Crystal; Space group; measured; Method; Result
B1 RbBr; -; density = 3.35 g/cm³ (cubic, 298 K), a = 6.84 Å (rock-salt); DFT (r2SCAN); "ρ 3.305 g/cm^3; mean nearest-neighbour distance 3.463 Å; a 6.927 Å; average Br-site bond length (6 nearest neighbors) 3.463 Å"
In3NPAs; P3m1; -; DFT (LDA); "ρ 5.806 g/cm^3; mean nearest-neighbour distance 2.356 Å; a 3.941 Å; unit-cell edge length c 9.873 Å; average first-shell bond length around the In site 2.429 Å"